* hexagonal La2O3 in P-3m1, Si on La's site next to interstitial H, charge +1, spin 1/2, about C1 symmetry: r²SCAN on HSE06 geometries (remark: this charge is never the stable one; probably depends on the cell's size) sum of H atomic spin populations 0.00 electrons, sum of La atomic spin populations 0.57 electrons, sum of O atomic spin populations 0.42 electrons, sum of Si atomic spin populations 0.00 electrons